DFT results

Calculations on AlCl3 adsorbed on chlorinated rutile TiO2(110), with 2.6 terminal Cl and 2.6 bridging Cl per nm² (coverage 0.87 per nm², intact) with ωB97M-V//r2SCAN+rVV10 (remark: not checked against measurements; depends on the slab's thickness; counts from the monomer, though the vapour can be largely dimers) yield an E_ads (negative for stable adsorption) of -1.78 eV.
With r2SCAN+rVV10, we obtain for HCHO adsorbed on silicon (100)-(2×1) with one OH and one H on every dimer, the OH groups lined up on the same side of the row (coverage 0.85 per nm², reacted: its O on 1 Si, its C on 1 Si, inserted into a surface bond, and in the surface 1 Si-Si bond opened) (remark: not checked against measurements; other products may be lower) a reactive adsorption energy E_ads vs. gas-phase adsorbate (more negative = stronger binding) of -2.08 eV.
With r2SCAN-D4//ωB97X-D3(BJ), we obtain for the gas-phase ion-pair formation e⁻ + TiCpMe3 → TiCpMe2⁺ + CH3⁻ + e⁻ (remark: not checked against measurements) a minimum energy thermochemically required for the reaction at 0 K of 8.96 eV.
Calculations on substitutional Zr on the Al site at the (10-10) IDB* in AlN [P6_3mc] (net charge +1 e) with PBEsol on r2SCAN geometries (remark: not checked against measurements) yield a segregation energy at the site closest to the fault plane (negative = bound) of -0.029 eV and a segregation energy at the lowest-energy site near the fault (negative = bound) of -0.033 eV.
Calculations on the reaction CHC* + O* → C2* + OH* on Ru(0001) with harmonic transition-state theory on r2SCAN+rVV10//rev-vdW-DF2 (remark: the same calculation in rev-vdW-DF2 missed its lab check on barriers) yield a 200 °C forward rate constant per site at unit coverages, log10(k/s⁻¹) of -9.7, a 300 °C forward rate constant per site at unit coverages, log10(k/s⁻¹) of -5.6, a 400 °C forward rate constant per site at unit coverages, log10(k/s⁻¹) of -2.7 and a log10 of the backward rate constant in site⁻¹ s⁻¹ at 300 °C and unit coverages of 4.6.
Calculations on W((CH3)3CN)2(CH3NCH2)(N(CH3)2) adsorbed on Si-terminated tetragonal WSi2(112) with rev-vdW-DF2 yield a Bader net charge Q_ads of -1.47 e, a work function change upon adsorption at one adsorbate per 1.66 nm² of -1.23 eV and a top harmonic vibrational frequency of the adsorbed species of 3068 cm^-1.
With DFT-r2SCAN, we obtain for a Zn atom (bonded to 4 O at 1.95 to 2.06 Å) in amorphous Ga-Zn oxide (Ga:Zn = 1:5) (defect-free, quenched sample 1) (remark: such values missed their lab check; a learned potential made the glass) a ⁶⁷Zn NQCC (C_Q) of 15.6 MHz and an asymmetry parameter η of the electric field gradient tensor of 0.75.
Calculations on gaseous SiMe(OH)3 (name: trihydroxy(methyl)silane) with B2GP-PLYP-D3(BJ)//ωB97X-D3(BJ) (remark: not checked against measurements) yield an ionisation energy (vertical) of 11.25 eV and an adiabatic ionisation energy of 9.89 eV.
Calculations on C on Si's site near the interface of nitrided SiO2 on the polar faces of 4H-SiC (5.8 Å into the 4H-SiC from interface 1, the Si face, (0001), of 4H-SiC against nitrided SiO2, at a site bonded to 4 C) with DFT-HSE06 (remark: one site in one model; shallow levels aren't counted) yield a lowest-energy charge state throughout the 4H-SiC gap of 0.00 e.
With PBE0-D3(BJ)/SMD//B3LYP-D4 with 12 explicit outer waters, we obtain for the aqueous equilibrium [Co(C2H7NO)(H2O)4]²⁺ + C2H7NO ⇌ [Co(C2H7NO)2(H2O)2]²⁺ + 2 H2O (ligand, in any protonation state: ethanolamine) (remark: the same calculation in ωB97M-V/SMD missed its lab check; the method's mean absolute error on like measurements is 2.2 log units) a lg K for complex formation at 25 °C of 6.1.
With optB88-vdW//r2SCAN+rVV10, we obtain for the reaction [S]* + Mo(CO)6 → [S]Mo(CO)5* + CO at a full inhibitor layer of hexanethiol (bound by HexSH → C6H13* + S* + ½ H2; 2.6 per nm²) on clean (110) facet of Mo (cell footprint 1.54 nm²) (remark: not checked against measurements) a reaction energy from the separated reactants to the adsorbed products of 0.12 eV.
With HSE06 on r2SCAN geometries, we obtain for a Ga atom (neighbours O at 1.83, 1.86 and 1.87 Å; nearest metal Zn at 2.64 Å; 4.53 Å from the defect) with the most spin in its sphere at an O vacancy holding one H (charge 0; as H on metal; the missing O was bonded to 2 Ga and 1 Zn; nearest metals Ga at 1.9 Å, Ga at 2.0 Å, Zn at 2.1 Å, Ga at 2.6 Å and Zn at 3.1 Å) in non-crystalline Ga-Zn oxide of metal composition Ga:Zn = 2:1 (remark: a learned potential made the glass; this form is never the stable one in HSE06) a s-orbital spin population in the atom's PAW sphere of 0.119 electrons, an atomic p spin population (PAW sphere) of 0.117 electrons and a d component of the site-projected spin magnetisation (PAW sphere) of 0.010 electrons.
With RPBE//r2SCAN+rVV10, we obtain for the reaction Co* + 2 Htfac(g) → Co(tfac)2(g) + H2(g) (tfac = trifluoroacetylacetonate) at the added Co atom (originally bonded to 3 Co) on Co(0001) with an adatom (simulation cell with a 1.31 nm² cross-section parallel to the surface) (remark: not checked against measurements; another spin state is close in energy) an energy change of the overall reaction per etched atom of -0.06 eV.
Calculations on a Ga atom (bonded to 5 O; to 4 O without the defect; 3.83 Å from the defect) at an O vacancy holding one H (charge -1; as H on metal; the missing O was bonded to 4 Ga; nearest metals Ga at 1.9 Å, Ga at 2.1 Å, Ga at 2.2 Å, Ga at 2.3 Å and Ga at 3.2 Å) in Ga2O3 (amorphous) with DFT-r2SCAN (remark: not checked against measurements; a learned potential made the glass; metals trap two of the electrons, and in HSE06 such forms are almost never as stable as charge +1; without the cell's charged background, about 0.2 eV higher per unit of positive charge; with the core hole its sign may differ) yield an initial-state Ga 1s core-level shift (CLS) from the mean Ga binding energy in the defect-free film of 0.15 eV and an initial-state ΔBE(Ga 1s) vs. the same atom without the defect of -0.06 eV.
Calculations on B-doped wurtzite GaN with B on 8.33% of cation sites ((0001) film, biaxial strain ε = -3%, one Ga44B4N48 quasirandom cell, no domain walls) with r2SCAN+rVV10 (remark: not checked against measurements) yield a piezoelectric coefficient e31 of -0.71 C/m², a piezoelectric coefficient e15 of -0.46 C/m² and an e31,f piezoelectric coefficient of a substrate-clamped film of -0.72 C/m².
Calculations on the reaction Ni(Cp)* → Ni(cyclo[CCHCHCHCH])* + H* on Al/Ni-terminated NiAl(110) precovered with 1.8 Ni(Cp) per nm² (1.64 nm² of surface per periodic cell) with r2SCAN+rVV10//rev-vdW-DF2 (remark: the same calculation in rev-vdW-DF2 missed its lab check on clean surfaces' barriers; the clean surface's cell may differ in width) yield a transition-state energy relative to that on the clean surface, both referenced to the gas phase of 0.04 eV.
With r2SCAN+rVV10, we obtain for (1-ethyl-1,4-cyclohexadiene)(ethylbenzene)ruthenium adsorbed on hydroxylated m-ZrO2(-111) surface (4.5 bridging OH/nm²) (cell footprint 1.33 nm²) a Δμz of the cell on adsorption, with z along the outward normal and positive meaning positive end outward of 0.33 e Å, a ZPVE contribution to the adsorption energy of 0.02 eV and an entropy of adsorption in the harmonic approximation at 250 °C and 1 bar of -199 J/(mol K).
Calculations on an O atom (in C3H8AlO2; bonded to C and Al; accepting an H bond from O) of the adsorbed product of the step O-AlMe(OiPr)* + H2O → O-Al(OH)(OiPr)* + CH4 (earlier: AlMe2(OiPr) monomer binds at O-H and loses Me as CH4) on (101) surface of α-cristobalite SiO2 with a single-silanol density of 4.9 nm⁻² (surface coverage 0.61 nm⁻²) with HSE06 ΔSCF on r2SCAN+rVV10 geometries (remark: not checked against measurements; the product may have lower forms) yield a ΔEB(O 1s) relative to gas-phase Al(CH3)2(OiPr) (O bonded to C and Al) of 0.07 eV.
With scalar-relativistic LDA, we obtain for an isolated neutral Sc–Hf atom pair (lowest state found, impact parameter b = 0, vs. Ecm) (remark: not checked against measurements) a r_min(E = 300 eV) of 0.833 Å, a r_min(E = 1000 eV) of 0.609 Å and a r_min(E = 3000 eV) of 0.4355 Å.
Calculations on an O atom (bonded to 2 In and 1 Ga; 2.62 Å from the defect) at an O vacancy holding one H (charge -1; as H on metal; the missing O was bonded to 1 In and 3 Ga; nearest metals Ga at 2.0 Å, Ga at 2.2 Å, Ga at 2.5 Å, In at 2.5 Å and In at 2.9 Å) in InGaZnO4 (amorphous) with HSE06 on r2SCAN geometries (remark: such values missed their lab check; a learned potential made the glass; metals trap two of the electrons, and in HSE06 such forms are almost never as stable as charge +1) yield a ¹⁷O quadrupole coupling constant (C_Q) of 6.19 MHz.
With optB88-vdW//rev-vdW-DF2, we obtain for a CH3NCH2 surface species on C54-TiSi2(131) with Si and Ti in the outermost layer (axis lengths a < b < c) (remark: the same calculation in rev-vdW-DF2 missed its lab check) an adsorption energy (negative values indicate binding) of -2.22 eV and a ΔE_form with CH4, NH3 and H2 gases as the energy reference of 0.83 eV.
Calculations on the reactant complex of the gas-phase protolysis TaI5 + N2H4 → Ta(NH2NH)I4 + HI (singlet) with PBE0-D3(BJ)//ωB97X-D3(BJ) (remark: not checked against measurements) yield an enthalpy minus the summed enthalpies of the isolated reactants, all at 298 K of -110.8 kJ/mol.
With LAK on r2SCAN geometries, we obtain for a Zn atom (bonded to 4 O; 3.91 Å from the defect) at an O vacancy (charge 0; the missing O was bonded to 3 In; nearest metals In at 1.5 Å, In at 1.9 Å, In at 2.6 Å, In at 3.0 Å and In at 3.5 Å) in amorphous multicomponent oxide with In, Ga and Zn cations in a mole ratio of 10:1:1 (remark: such values missed their lab check; a learned potential made the glass) a ⁶⁷Zn NQCC (C_Q) of 19.8 MHz.
With r2SCAN molecular dynamics, we obtain for the recoil ejection of O from the surface of bare α-Al2O3(1-102) (outermost O atom with 3 O-Al bonds to the surface, 11.69 eV recoil along the outward surface normal, 1.22 nm² cell, 0 K, single trajectory) a force on oxygen directed back towards the surface at 58.03 fs of 0.51 eV/Å and a force on oxygen directed back towards the surface at 73.91 fs of 0.28 eV/Å.